- RbInS2 [C2/c]: r2SCAN, of the electrons alone, at long wavelengths double refraction 0.079, optical index n 2.007
- (11-20)-oriented Ti6Si2B surface [P-62m, #189]: DFT (r2SCAN) surface formation energy 2.40 J m⁻²
- PbSn2GeTe4 [Cm, #8]: r2SCAN+rVV10 calculated band gap 0.55 eV
- Tb4Ga2O9 [P21/c, #14], temperature: 300: DFT (r2SCAN) 4-phonon to total scattering rate ratio for heat-carrying modes (phonon BTE, r2SCAN, 300 K) 22.0 %, MFP below which phonons contribute 50% of κ_lat at room temperature (r²SCAN, BTE) 15.1 nm
- YBiAl2S6 [Pmn21, #31]: DFT (r2SCAN) magnetization M 0.00 Bohr magnetons per atom
- Zn2NF [Pna21]: DFT (r2SCAN) calculated density 4.20 g/cm^3, atomisation energy per atom 3.16 eV atom⁻¹
- Sm3Pd8Sb4 [Fm-3m]: DFT (r2SCAN) K0 121 GPa
- ZnBe31O32 [P-4m2], (111) surface: DFT (r2SCAN) (remark: may be polar) surface formation energy 2.87 J m⁻²
- GaAlN2 [P3m1, #156]: G0W0 from r2SCAN (with r2SCAN's spin-orbit coupling added) calculated lowest direct energy gap at the G0W0 level including spin–orbit interaction 4.69 eV, calculated offset of the smallest direct gap above the band gap in G0W0 with SOC 0.00 eV
- Cs2TlGe3F9 [P1, #1]: DFT (r2SCAN) G-modulus 6 GPa, modulus of elasticity in tension 16 GPa
- CdInAsS [R3m, #160]: HSE06+D3 ΔHf -0.49 eV atom⁻¹
- (101)-oriented Zn3Be2S5 surface [I-4m2, #119]: DFT (r2SCAN) surface formation energy 0.68 J m⁻²
- U2Mo2C3 [C2/m, #12]: DFT-PBEsol magnetization M 0.00 Bohr magnetons per atom
- ScAsO4 [I41/amd, #141], temperature: 300: Boltzmann equation in PET-MAD, on a structure that the potential relaxed and DFT didn't fractional contribution of the wave-like channel to κph at room temperature from the BTE using a machine-learning potential (MLP) 5.00 %, relative weight of the four-phonon channel in the scattering of phonons that carry heat, from MLIP-based Boltzmann transport at room temperature 6.0 %, cutoff MFP giving half of the total lattice thermal conductivity at room temperature by the BTE with a machine-learned force field 26.7 nm, 300 K lattice thermal conductivity (LTC) along a from the Peierls–Boltzmann equation using a machine-learned potential 9.35 W/m-K, b-axis lattice thermal conductivity at room temperature (machine-learned interatomic potential, phonon BTE) 9.35 W/m-K, κL,c(300 K) from MLIP + phonon BTE 13.49 W/m-K
- AgB3O5 [Pna21, #33]: hybrid DFT (HSE06) calculated smallest direct gap 4.63 eV, calculated density 3.84 g/cm^3, decomposition energy (negative if stable) 21 meV per atom
- Cs3Cu2NbTe4I2 [I-42m]: hybrid DFT (HSE06) calculated band gap 2.28 eV
- CsReO4 [Pnma, #62]: PBE0 ε∞ 2.33, lowest zone-centre optical mode frequency -10 1/cm, maximum zone-center phonon frequency with LO-TO splitting 1032 1/cm
- Li2HfPt2Ag [P4/mmm, #123]: DFT-PBEsol calculated density 12.37 g/cm^3, decomposition energy (negative if stable) 23 meV per atom, density of states at the Fermi level 0.24 per eV per atom
- (11-20)-oriented Si5C6 surface [R-3c, #167]: DFT (r2SCAN) surface formation energy 2.69 J m⁻²
- B6TeO12 [R-3, #148]: DFT (r2SCAN) ΔHf -2.15 eV atom⁻¹
- BaCdPbP2 [R-3m, #166]: DFT (r2SCAN) calculated density 6.10 g/cm^3, atomisation energy per atom 3.23 eV atom⁻¹
- CuPt2AuO6 [Cmmm, #65]: r2SCAN+U calculated density 10.38 g/cm^3, decomposition energy (negative if stable) 96 meV per atom, density of states at the Fermi level 0.32 per eV per atom
- La2ZnTiO6 [P21/c, #14]: hybrid DFT (HSE06) ε∞ 4.70, lowest zone-centre optical mode frequency 85 1/cm, maximum zone-center phonon frequency with LO-TO splitting 712 1/cm
- Pb3Cu8ZnO8 [P2, #3]: r2SCAN+U average volume per atom 14.6 Å³/atom